Computed values

[hybrid DFT (HSE06)] orthorhombic CsPbIBr₂ (space group Pmn2₁): mixing energy relative to CsPbBr₃ and CsPbI₃ in the Pnma structure = 8.580 meV/atom